DFT results

Zr$_4$C$_3$Si [P6$_3$/mmc]; DFT-PBEsol (remark: doubtful); DOS within ~0.4 eV of E$_F$: 0.214 states/eV per atom
ordered Ir$_2$Si$_{0.5}$Ge$_{0.5}$ [P-6m2]; optB86b-vdW; DOS within ~0.2 eV of E$_F$: 0.492 states/eV per atom
ordered AlSb$_{0.75}$P$_{0.25}$ [P-43m]; PET-OMat-S+D3(BJ) (machine-learned potential) (remark: without LO-TO splitting); highest-frequency Γ mode without LO–TO splitting: 371 cm^-1
HgI [F-43m]; DFT (LDA) (remark: doubtful: it includes the strain energy of another functional's geometry); energy relative to the I4/mmm phase: 354.4 meV per atom